Calculated properties

calcium palladium silver antimonide Ca2Pd4AgSb3 (P-4m2) | DFT-r2SCAN | ΔH_f: -0.71 eV/atom
Nb-Ni-Pt-Al compound NbNi2Pt3Al2 (P3m1) | DFT-HSE06 (remark: doubtful: it includes the strain energy of another functional's geometry) | ΔH_f: -0.69 eV/atom
calcium gallium telluride Ca2GaTe4 (P21/m) | DFT-r2SCAN | ΔH_f: -1.10 eV/atom
Hf-Zr-Fe compound HfZrFe4 (P-3m1) | DFT (LDA) (remark: doubtful: it includes the strain energy of another functional's geometry) | ΔH_f: -0.28 eV/atom
Hf3WO8 (P-4m2) | optB88-vdW (remark: doubtful: it includes the strain energy of another functional's geometry) | ΔH_f: -3.29 eV/atom
Sb3Ga2N5 (I-4m2) | SevenNet-l3i5 (machine-learned potential) | ΔH_f: 0.26 eV/atom
NbMo2S3Te2Se (Cm) | rVV10 | ΔH_f: -0.69 eV/atom
Sr-Pd-Sn compound SrPdSn2 (Cmcm) | rev-vdW-DF2 (remark: doubtful: it includes the strain energy of another functional's geometry) | ΔH_f: -0.69 eV/atom
sodium calcium lutetium hydride NaCaLuH6 (P-6) | DFT-r2SCAN | ΔH_f: -0.62 eV/atom
Y-Au-Al compound Y4AuAl3 (Pmm2) | PET-OMat-S (machine-learned potential) | ΔH_f: -0.54 eV/atom
Mg4Sb2N (I4/mmm) | PBEsol+D3(BJ) (remark: doubtful: it includes the strain energy of another functional's geometry) | ΔH_f: -0.56 eV/atom
tungsten ruthenium iridium silicide WRu3IrSi5 (P4mm) | OFR2 (remark: doubtful: it includes the strain energy of another functional's geometry) | ΔH_f: -0.37 eV/atom
Cr-Ga compound CrGa12 (Im-3) | SevenNet-l3i5 (machine-learned potential) | ΔH_f: -0.01 eV/atom
niobium cobalt silicide NbCoSi (F-43m) | DFT-r2SCAN | ΔH_f: -0.64 eV/atom
Cd2GeSiAs4 (P1) | DFT-r2SCAN | ΔH_f: -0.08 eV/atom
Sn2SiGeO8 (Pmma) | N12 (remark: doubtful: it includes the strain energy of another functional's geometry) | ΔH_f: -1.87 eV/atom
zirconium copper germanide ZrCuGe (I4/mmm) | DFT-PBEsol | ΔH_f: -0.66 eV/atom
yttrium aluminum nitride Y3AlN (Pm-3m) | DFT (LDA) (remark: doubtful: it includes the strain energy of another functional's geometry) | ΔH_f: -1.13 eV/atom
CdHgSeTe (P4/nmm) | DFT-PBEsol | ΔH_f: -0.23 eV/atom
titanium tin platinum selenide TiSn2Pt2Se10 (P3m1) | PET-OMAD-S (machine-learned potential) (remark: doubtful: it includes the strain energy of another functional's geometry) | ΔH_f: -0.51 eV/atom
beryllium silver tin selenide BeAg2SnSe4 (I-42m) | PET-MAD-S 1.6 (machine-learned potential) | ΔH_f: -0.43 eV/atom
sodium lithium tungsten oxide NaLiWO4 (I-4) | LAK (remark: doubtful: it includes the strain energy of another functional's geometry) | ΔH_f: -2.38 eV/atom
Rb2KHg3Bi2 (R-3m) | DFT-HSE06 (remark: doubtful: it includes the strain energy of another functional's geometry) | ΔH_f: -0.13 eV/atom
Ti4Rh4As3P (Pm) | DFT-HSE06 | ΔH_f: -1.18 eV/atom
scandium molybdenum oxide Sc2MoO6 (I-42m) | DFT-HSE06 | ΔH_f: -2.92 eV/atom
NpZn3 (Pm-3m) | DFT-r2SCAN (remark: not the ground state) | ΔH_f: 0.07 eV/atom
Rh-Sn compound RhSn2 (Fm-3m) | rSCAN | ΔH_f: -0.39 eV/atom
In4Al2NSb5 (Pm) | DFT-HSE06 (remark: doubtful: it includes the strain energy of another functional's geometry) | ΔH_f: -0.05 eV/atom
K2SrTa2O7 (I4/mmm) | MACE-MPA-0 (machine-learned potential) | ΔH_f: -2.90 eV/atom
rubidium tantalum telluride Rb3TaTe4 (I-43m) | DFT-PBEsol | ΔH_f: -0.71 eV/atom
CsIBr6 (P-1), started as P-1 | DFT-HSE06 (remark: doubtful: it relaxed to a cell whose proportions differ from the given one's by over 8%) | ΔH_f: -0.62 eV/atom
tungsten vanadium tin sulfide W2VSnS8 (Imm2) | DFT-r2SCAN (remark: doubtful: it includes the strain energy of another functional's geometry) | ΔH_f: -0.65 eV/atom